crystal & symmetry & case & theory & remark & result \\
\hline
RuAuZn2 & P4/mmm, tetragonal & - & r2SCAN+SOC & - & density of states within about 0.4 eV of the Fermi energy 0.386 states/eV per atom \\
Nb2GaN & P63/mmc & Zn substituting for Ga, 25% Zn & DFT-r2SCAN & doubtful: it relaxed to a cell whose proportions differ from the given one's by over 8% & density of states within about 0.4 eV of the Fermi energy 0.439 states/eV per atom \\
Ca3Pt6PdB2 & C2/m & Au substituting for Pt, 1 in 18 & DFT-HSE06 & - & density of states within about 0.4 eV of the Fermi energy 0.182 states/eV per atom \\
Mn3SnGe2 & P6/mmm, hexagonal & cadmium-on-tin substitution (Cd_Sn), 1 in 6 & DFT-r2SCAN & - & density of states within about 0.4 eV of the Fermi energy 0.511 states/eV per atom; spin polarization near the Fermi level -27.53 %; total spin moment ms of the cell 41.45 Bohr magnetons; largest on-site spin moment 2.700 Bohr magnetons \\
PdSn2 & Fm-3m & neutral Pd-on-Sn antisite, 24-atom cell & DFT (LDA) & doubtful & density of states within about 0.4 eV of the Fermi energy 0.454 states/eV per atom \\
SrRh4Ga6 & P-6m2 & neutral Ga interstitial, 33-atom cell & DFT-HSE06 & - & density of states within about 0.4 eV of the Fermi energy 0.324 states/eV per atom \\
Mg5Pt6In & Immm, orthorhombic & - & r2SCAN+rVV10 & - & density of states within about 0.4 eV of the Fermi energy 0.212 states/eV per atom \\
V2Rh9Al & P4/mmm, tetragonal & indium-on-aluminum substitution (In_Al), 1 in 4 & HISS & - & density of states within about 0.4 eV of the Fermi energy 0.449 states/eV per atom \\
MgTi2Pd4Zn & R-3m, rhombohedral & neutral zinc vacancy (V_Zn), 32-atom cell & r2SCAN+SOC & - & density of states within about 0.4 eV of the Fermi energy 0.801 states/eV per atom \\
ZrTiAs2 & P63mc & Mo substituting for Ti, 1 in 8 & DFT-HSE06 & - & density of states within about 0.4 eV of the Fermi energy 0.336 states/eV per atom \\
NaRuO3 & C2/m, monoclinic & - & DFT-r2SCAN & - & density of states within about 0.4 eV of the Fermi energy 0.467 states/eV per atom \\
Zr3Ti2NbN6 & P3m1, trigonal & - & OFR2 & - & density of states within about 0.4 eV of the Fermi energy 0.396 states/eV per atom \\
Y3Co3In & Cmcm, orthorhombic & neutral cobalt-on-indium antisite defect (Co_In), 42-atom cell & r2SCAN+rVV10 & - & density of states within about 0.4 eV of the Fermi energy 0.812 states/eV per atom; spin polarization near the Fermi level -25.72 %; total spin moment ms of the cell 16.63 Bohr magnetons; largest on-site spin moment 1.829 Bohr magnetons \\
HfPt2SSe5 & P3m1 & - & rVV10 & - & density of states within about 0.4 eV of the Fermi energy 0.161 states/eV per atom \\
CaLa2Zn3 & P4/mmm, tetragonal & cadmium-on-zinc substitution (Cd_Zn) (next to 4 Ca and 4 La), 1 in 12 & DFT-HSE06 & - & density of states within about 0.4 eV of the Fermi energy 0.638 states/eV per atom \\
CoGaSn & F-43m, cubic & - & revTPSS & - & density of states within about 0.4 eV of the Fermi energy 0.692 states/eV per atom \\
Ta2GaC MAX phase & P63/mmc & Mn substituting for Ga, 1 in 8 & DFT-PBEsol & - & density of states within about 0.4 eV of the Fermi energy 0.381 states/eV per atom; spin polarization near the Fermi level -1.28 %; total spin moment ms of the cell 2.654 Bohr magnetons; largest on-site spin moment 2.945 Bohr magnetons \\
Hf3In4 & P4/mbm, tetragonal & niobium-on-hafnium substitution (Nb_Hf) (10-fold site), 1 in 12 & TM & - & density of states within about 0.4 eV of the Fermi energy 0.725 states/eV per atom \\
AmOCl & P4/nmm & Br substituting for Cl, 1 in 8 & DFT-r2SCAN & doubtful: the cell isn't fully relaxed & density of states within about 0.4 eV of the Fermi energy 0.760 states/eV per atom; spin polarization near the Fermi level 100 %; total spin moment ms of the cell 48 Bohr magnetons; largest on-site spin moment 5.448 Bohr magnetons \\
Ta2Pt2Se5Te3 & P3m1, trigonal & - & HSE06+D3(BJ) & - & density of states within about 0.4 eV of the Fermi energy 0.340 states/eV per atom \\
TaW3S7Te & P3m1 & neutral S vacancy (site 7 of 7), 36-atom cell & DFT (LDA) & - & density of states within about 0.4 eV of the Fermi energy 0.182 states/eV per atom \\
Ba2Pd3AgIn4 & C222, orthorhombic & neutral barium vacancy (V_Ba), 30-atom cell & AM05 & - & density of states within about 0.4 eV of the Fermi energy 0.559 states/eV per atom \\
Co4CuAgSn8 & C2/m, monoclinic & - & DFT-PBEsol & - & density of states within about 0.4 eV of the Fermi energy 0.606 states/eV per atom; excess enthalpy over a mechanical mixture of R-3m Co2CuSn4 and R-3m Co2AgSn4 6.841 meV per atom \\
Sc6SbSe5 & C2/m, monoclinic & tellurium-on-selenium substitution (Te_Se) (site 1 of 3), 1 in 20 & DFT (LDA) & - & density of states within about 0.4 eV of the Fermi energy 0.605 states/eV per atom \\